Simulation summary

Crystal	Space group	Case	Method	Remark	Result
(101)-oriented α-cristobalite SiO2 with a single-silanol surface concentration of 4.9 × 10¹⁴ cm⁻²	-	Hf atom (in C10H12HfLaO3; bonded to 3 O, and to 2 O of the surface) of the adsorbed product of the step Hf-O-H* + LaCp3 → Hf-O-La(C5H5)2* + CpH (earlier: HfCl4 binds at O-H and loses Cl as HCl, then H2O replaces the grafted group's Cl with OH, releasing HCl (three times)), adsorbed at an areal density of 0.61/nm²	r2SCAN on r2SCAN+rVV10 geometries	the product may have lower forms; less sure, as electrons probably drifted into a level that the hole pulls down	atoms-in-molecules (AIM) charge on Hf with the core vacancy present and its charge counted 2.75 e; adsorbate Bader electron gain in the core-hole state (overstates charge transfer) 0.30
bare m-HfO2(-111) surface	-	surface Hf atom (bonded to 6 O, and to O of the adsorbate; 1.3 Å below the adsorbate-free surface's top heavy atom; one of 2 alike) beside reacted acetylacetone (enol) (split into C5H7O2 (on Hf) and H (on O)), adsorbed at an areal density of 0.76/nm²	r2SCAN on r2SCAN+rVV10 geometries	other products may be lower	Bader atomic charge q(Hf) in the electronic ground state 2.67 e; atoms-in-molecules (AIM) charge on Hf with the core vacancy present and its charge counted 2.81 e; max–min spread in initial-state Hf 4f7/2 chemical shifts among like atoms 0.07 eV
β-Si3N4(0001) surface with 6.0 NH2 and 6.0 NH groups per nm²	-	Hf atom (in C6H23HfN6Ti; bonded to 3 N, and to 4 N of the surface) of the adsorbed product of the step Hf-N-H* + Ti(NMe2)4 → Hf-N-Ti(NMe2)3* + HNMe2 (earlier: HfCl4 binds at N-H and loses Cl as HCl, then NH3 replaces the grafted group's Cl with NH2, releasing HCl (three times)), adsorbed at an areal density of 0.67/nm²	r2SCAN on r2SCAN+rVV10 geometries	the product may have lower forms	Bader atomic charge q(Hf) in the electronic ground state 2.48 e; atoms-in-molecules (AIM) charge on Hf with the core vacancy present and its charge counted 2.51 e; adsorbate Bader electron gain in the core-hole state (overstates charge transfer) 0.42
bixbyite indium sesquioxide	-	defect pair of substitutional Hf on the In site and the O self-interstitial (Hf_In–O_i), charge +1, on the In site with 6 O at 2.13 to 2.23 Å, atom: Hf with 7 O at 2.08 to 2.19 Å, part of the defect	r²SCAN	-	ground-state q_Bader(Hf) 2.62 e
adsorbate-free Ir(111)	-	Hf atom (in Cl3Hf; bonded to 3 Cl, and to 3 Ir of the surface) of the adsorbed product of the step HfCl4 → HfCl3* + Cl*, adsorbed at an areal density of 0.98/nm²	r2SCAN on r2SCAN+rVV10 geometries	the product may have lower forms	Bader atomic charge q(Hf) in the electronic ground state 2.13 e; atoms-in-molecules (AIM) charge on Hf with the core vacancy present and its charge counted 1.92 e; adsorbate Bader electron gain in the core-hole state (overstates charge transfer) 1.00
monoclinic HfO2(001) between TaN(001) electrodes	-	Hf atom (bonded to 6 O at 2.02 to 2.32 Å; 5.4 Å into the monoclinic HfO2(001) from the electrode's outer plane) in a stack	r²SCAN	one small model of the interface; the stack has a lower, rebuilt form	net atomic charge of Hf from Bader analysis of the ground state 2.71 e
one Hf atom on free-standing monolayer 1H-MoSe2 with two Se vacancies, one in each face and as close as they can be	-	where it lands	r2SCAN+rVV10	-	electrons lost by Hf according to Bader charge analysis 1.23 e; Hirshfeld magnetic moment of Hf 0.00 μB; M_tot 0 μB; minimum Hf–Mo distance 2.63 angstrom
ordered Hf0.5Zr0.5O2	#7	oxygen divacancy (V_O–V_O), polar o-phase, Hf/Zr on alternating (001) planes, q = +2, first O site: 2 × Hf at 2.04–2.13 Å, 1 × Zr at 2.17 Å, second O site: 2 × Hf at 2.12–2.24 Å, 2 × Zr at 2.15–2.26 Å	r²SCAN	the vacancy's electrons may be shared out unevenly	Bader charge on a single Hf atom at 1.3 Å from the defect centre 2.22 e; Bader charge on a single O atom at 1.7 Å from the defect centre -1.37 e; Bader charge on a single O atom at 1.8 Å from the defect centre -1.37 e; Bader charge on a single O atom at 2.7 Å from the defect centre -1.32 e; Bader charge on a single O atom at 2.9 Å from the defect centre -1.34 e; Bader charge on a single Zr atom at 2.9 Å from the defect centre 2.55 e
hydroxylated anatase TiO2 (001) facet with 4.7 singly coordinated OH groups per nm²	-	Hf atom (in Cl3Hf; bonded to 3 Cl, and to 2 O of the surface) of the adsorbed product of the step O-H* + HfCl4 → O-HfCl3* + HCl, adsorbed at an areal density of 0.78/nm²	r2SCAN on r2SCAN+rVV10 geometries	the real surface's full reconstruction is left out; the product may have lower forms	Bader atomic charge q(Hf) in the electronic ground state 2.47 e; atoms-in-molecules (AIM) charge on Hf with the core vacancy present and its charge counted 2.53 e; adsorbate Bader electron gain in the core-hole state (overstates charge transfer) 0.34
4H-SiC(0001), with one OH on each top Si atom	-	Hf atom (bonded to 4 I, and to 3 O of the surface) of intact adsorbed HfI4, coverage 1.02 per nm²	r2SCAN on r2SCAN+rVV10 geometries	an idealized termination	Bader atomic charge q(Hf) in the electronic ground state 2.24 e; atoms-in-molecules (AIM) charge on Hf with the core vacancy present and its charge counted 2.04 e; adsorbate Bader electron gain in the core-hole state (overstates charge transfer) 0.25
bare AlN (10-10) substrate	-	Hf atom (in C6H18HfN3; bonded to 3 N, and to 2 N of the surface) of the adsorbed product of the step Hf(NMe2)4 → Hf(NMe2)3* + NMe2*, adsorbed at an areal density of 1.08/nm²	r2SCAN on r2SCAN+rVV10 geometries	the product may have lower forms	Bader atomic charge q(Hf) in the electronic ground state 2.35 e; atoms-in-molecules (AIM) charge on Hf with the core vacancy present and its charge counted 2.28 e; adsorbate Bader electron gain in the core-hole state (overstates charge transfer) 0.46
Hf atom occupying an Ru site in amorphous Ru50Ta50	-	arithmetic mean over sites	r²SCAN	a learned potential made the glass	electrons lost by Hf according to Bader charge analysis 1.25 e; Bader atomic volume of Hf 13.2 Å³; magnetic moment of Hf 0.0 μB; distance between Hf and the closest atom 2.58 angstrom
Ru(0001) fully covered with fcc-site H	-	Hf atom (in C11H24HfN3, which has no bond to the surface; bonded to 3 N and 5 C) of reacted HfCp(NMe2)3 (turned into C11H24HfN3 (with H from the slab, with no bond to the surface)), adsorbed at an areal density of 0.99/nm²	r2SCAN on r2SCAN+rVV10 geometries	other products may be lower; the hole is probably overscreened in this small cell; a charge-transfer final state, so the main line may lie higher	atoms-in-molecules (AIM) charge on Hf with the core vacancy present and its charge counted 2.06 e; adsorbate Bader electron gain in the core-hole state (overstates charge transfer) 0.85
single Hf atom on Se-deficient freestanding monolayer 1T-PtSe2, one Se atom removed from the top surface	-	in its adsorbed configuration, reached from the upper face	r2SCAN+rVV10	-	electrons lost by Hf according to Bader charge analysis 1.79 e; Hirshfeld magnetic moment of Hf 0.00 μB; M_tot 0 μB; minimum Hf–Pt distance 2.50 angstrom
one Hf atom on free-standing pristine monolayer 1T-SnS2	-	where it lands	r2SCAN+rVV10	-	electrons lost by Hf according to Bader charge analysis 1.89 e; minimum Hf–S distance 2.37 angstrom; minimum Hf–Sn distance 2.77 angstrom